First-principles data

crystal & symmetry & case & theory & work function φ [eV] \\
\hline
V4N2PAs & P-6m2 & (11-20) surface, 6.0 Å film & r2SCAN+SOC & 4.59 \\
Sc$_2$HfPd$_3$Ge$_3$ & Amm2 & (010)-oriented surface, 17.4-Å-thick slab & HSEsol & 3.60 \\